| Formula | Symmetry | Functional | Result |
|---|---|---|---|
| titanium(IV) selenide | P6_3mc | r2SCAN+rVV10 | interband ε2 (3 eV) 6.4; interband ε2 (5 eV) 8.5 |
| ZnNi2Ca2 | Immm | r²SCAN | interband ε2 (0.5 eV) 43; interband ε2 (0.75 eV) 30; interband ε2 (1 eV) 25; interband ε2 (1.25 eV) 21; interband ε2 (1.5 eV) 17; interband ε2 (2 eV) 13 |
| Cu5Sc | P6/mmm | r²SCAN | interband ε2 (3 eV) 12; interband ε2 (5 eV) 5.5 |
| PtTaGe | Pnma | r²SCAN | interband ε2 (3 eV) 16; interband ε2 (5 eV) 12 |
| Sn4Pd3MgLa2 | P-4m2 | r²SCAN | interband ε2 (0.5 eV) 52; interband ε2 (0.75 eV) 29; interband ε2 (1 eV) 19; interband ε2 (1.25 eV) 16; interband ε2 (1.5 eV) 17; interband ε2 (2 eV) 16 |
| Ag2Mg4Ba | R-3m | r²SCAN | interband ε2 (3 eV) 3.9; interband ε2 (5 eV) 1.8 |
| In2Mg6Sr | P4/mmm | r²SCAN | interband ε2 (0.5 eV) 67; interband ε2 (0.75 eV) 48; interband ε2 (1 eV) 33; interband ε2 (1.25 eV) 41; interband ε2 (1.5 eV) 33; interband ε2 (2 eV) 19 |
| AlNi2Ti2 | P4_2/mnm | r²SCAN | interband ε2 (3 eV) 15; interband ε2 (5 eV) 9.0 |
| Ga3Zn3Ag2 | C2/m | r²SCAN | interband ε2 (0.5 eV) 138; interband ε2 (0.75 eV) 69; interband ε2 (1 eV) 42; interband ε2 (1.25 eV) 33; interband ε2 (1.5 eV) 37; interband ε2 (2 eV) 33 |
| Hf2Pd3Cu4 | C2/m | r²SCAN | interband ε2 (0.5 eV) 36; interband ε2 (0.75 eV) 30; interband ε2 (1 eV) 30; interband ε2 (1.25 eV) 22; interband ε2 (1.5 eV) 19; interband ε2 (2 eV) 18 |
| Rh5MoZr6 | Cmmm | r²SCAN | interband ε2 (3 eV) 16; interband ε2 (5 eV) 14 |
| Ru2Sr2CP2 | C2/m | r²SCAN | interband ε2 (3 eV) 9.3; interband ε2 (5 eV) 6.7 |